Calculated properties

polar orthorhombic (Pca21) Hf0.5Zr0.5O2 with Ca on 6.25% of the cation sites and W on 6.25% of the cation sites, stress-free, one quasi-random Hf14Zr14Ca2W2O64 cell, single domain, axis 1 the long one and 3 along the polarization as counted from fluorite | r2SCAN+rVV10 (remark: not checked against measurements) | piezoelectric stress coefficient e33 -1.61 C m⁻² | piezoelectric stress coefficient e31 -1.96 C m⁻² | piezoelectric stress coefficient e32 -1.68 C m⁻² | piezoelectric stress coefficient e15 -0.26 C m⁻² | piezoelectric stress coefficient e24 0.70 C m⁻²
OH-terminated amorphous InGaZnO4 (6.9 OH nm⁻²), reaction O-H* + Hf(NMe2)4 → O-Hf(NMe2)3* + HNMe2 (Hf(NMe2)4 = tetrakis(dimethylamido)hafnium) at a full inhibitor layer of (dimethylamino)trimethylsilane (bound by SiMe3(NMe2) + H* → SiC3H9* + C2H7N; 3.4 per nm²), cell footprint 1.16 nm², gas pressure set to 10 Pa | transition-state theory on rev-vdW-DF2//r2SCAN+rVV10 (remark: not checked against measurements; a surface atom is drawn up, over an unknown barrier; an unconfirmed saddle; one patch of a glass that a learned potential made; the slab has a lower form; with estimated vibrations) | Arrhenius activation energy for reaction from the adsorbed state (250 °C) 2.61 eV | lg(k/s⁻¹) for the reaction starting from the adsorbed state, 250 °C -15.6 | log10 of the backward rate constant (s⁻¹) at 250 °C 4.6 | log10 of the reactive sticking coefficient at 250 °C -30.4
decomposition of surface-bound PH2 to PH* and H* on Ru/Si-terminated CsCl-type RuSi (110) | rev-vdW-DF2 (remark: this method missed its lab check) | reaction barrier measured from the adsorbed reactant 0.73 eV
Si vacancy on the Si-terminated B20-RhSi(111) surface, lowest-energy termination, no surface reconstruction | PBEsol + transition-state theory with r2SCAN vibrations (remark: the same calculation in r2SCAN missed its lab check on pure metals' adatoms; this ideal face wouldn't be stable in equilibrium) | log₁₀(D_d / cm² s⁻¹) at 300 °C -12.3 | lg(δD) for surface mass transport, δD in cm³/s, T = 100 °C, stoichiometric crystal -32.3 | lg(δD) for surface mass transport, δD in cm³/s, T = 300 °C, stoichiometric crystal -24.7 | lg(δD) for surface mass transport, δD in cm³/s, T = 400 °C, stoichiometric crystal -22.6
the reaction Co(tmeda)Cl2(g) + SiCl4(g) + 3 H2(g) → CoSi(s) + tmeda(g) + 6 HCl(g), tmeda: tetramethylethylenediamine | RPBE//rev-vdW-DF2 (remark: this method missed its lab check, putting depositions too far uphill) | reaction energy (electronic) 2.14 eV | Gibbs reaction energy at 200 °C, all gases at 1 bar each 0.59 eV | Gibbs reaction energy at 300 °C, all gases at 1 bar each 0.29 eV | Gibbs reaction energy at 400 °C, all gases at 1 bar each -0.01 eV
splitting of adsorbed SiH2I2 into adsorbed SiHI2 and one hydrogen adatom on the silicon-terminated (10-11) plane of hexagonal MoSi2 | harmonic transition-state theory on r2SCAN+rVV10//rev-vdW-DF2 (remark: the same calculation in rev-vdW-DF2 missed its lab check on barriers; the saddle is mainly another motion than the bond's breaking; further bonds break past the saddle) | log₁₀ of the forward rate constant k_f (s⁻¹) at 200 °C 10.3 | log₁₀ of the forward rate constant k_f (s⁻¹) at 300 °C 10.6 | log₁₀ of the forward rate constant k_f (s⁻¹) at 400 °C 10.8 | log10 γ at 300 °C, γ = reaction probability per gas-surface collision -1.1
surface reaction CHCO_ads → CHC_ads + O_ads on single-crystal Rh(111) | rev-vdW-DF2 | r(C···O) of the scissile bond in the transition structure 1.90 angstrom | magnitude of the imaginary vibrational wavenumber at the saddle point, slab kept rigid 481 1/cm | transition-state net Bader charge of the adsorbate -0.89 e | ΔE_ZPE‡ for the forward reaction -0.06 eV
monoclinic HfO2 in P21/c, C on O's site next to Si on Hf's site, in its lowest form at each charge | HSE (remark: not checked against measurements) | ΔE_f (q = -2, E_F = E_VBM) at a hydrostatic volume change ΔV/V_0 = -1.5% 120 meV | ΔE_f (q = -2, E_F = E_VBM) at a hydrostatic volume change ΔV/V_0 = +1.5% -75 meV | ΔE_form (-2% biaxial strain, (001) plane, q = -2, E_F at VBM) 167 meV | ΔE_form (+2% biaxial strain, (001) plane, q = -2, E_F at VBM) -146 meV | strain-induced shift in formation energy for charge state q = -2 with E_F at the valence band maximum, uniaxial stress along [100], ε = -1% 173 meV | strain-induced shift in formation energy for charge state q = -2 with E_F at the valence band maximum, uniaxial stress along [100], ε = +1% -170 meV
diamond cubic Si in #227, magnesium interstitial (Mg_i), charge +2, Td symmetry, atom: the defect's Mg, with 10 Si as neighbours | r²SCAN | single-atom spring constant k_max along the stiffest direction with all other atoms clamped 8.62 eV/Å² | intermediate principal value of the onsite force-constant tensor Φ_ii (all other atoms clamped) 8.61 eV/Å² | minimum principal value of the onsite force-constant tensor Φ_ii (all other atoms clamped) 8.59 eV/Å²
pristine Mo(110), N atom (in C2H6N; bonded to 2 C, and to 2 Mo of the surface) of the adsorbed product of the step Hf(NMe2)4 → Hf(NMe2)3* + NMe2*, adsorbed at an areal density of 0.89/nm² | r2SCAN on r2SCAN+rVV10 geometries (remark: the product may have lower forms) | Q_Bader of N (ground state) -1.23 e | QTAIM charge of N in the presence of the core hole, including the hole's charge -1.19 e | gain in QTAIM electron population of the adsorbate due to the core hole (exaggerates the charge transfer) 0.62
dissociation step Mo(NH2)(CO)4(ad) → Mo(NH2)(CO)3(ad) + CO(ad) on β-Mo2N(001) with mixed Mo/N termination | r2SCAN+rVV10//rev-vdW-DF2 (remark: the same calculation in rev-vdW-DF2 missed its lab check) | reaction barrier measured from the adsorbed reactant 0.14 eV
gas-phase reaction Al(CH3CH(CH3)O)(CH3)2 + SiH(OSiH3)3 → Al(Si(OSiH3)3)(CH3)2 + CH3CH(CH3)OH, second reactant: a molecular model of a hydride; surface modeled: silica | transition-state theory with Eckart tunneling on PW6B95-D3(BJ)//ωB97X-D3(BJ) (remark: not checked against measurements; another of the model's groups binds in the highest saddle, which may lie too low) | log₁₀[k_∞(100 °C)/(cm³ molec⁻¹ s⁻¹)] -32.1 | log₁₀[k_∞(200 °C)/(cm³ molec⁻¹ s⁻¹)] -28.8 | log₁₀[k_∞(300 °C)/(cm³ molec⁻¹ s⁻¹)] -26.6 | log₁₀[k_∞(400 °C)/(cm³ molec⁻¹ s⁻¹)] -25.0